DFT results

At the PBEsol+D3(BJ) level, the Sr-Zn-Ag-Sn compound SrZnAgSn2 in I-4m2 shows a volume of 23.2 Å³/atom.
At the BLYP+D3(BJ) level, RbNaZnS2 in C2/c shows a mean electron effective mass of 0.27 m_e.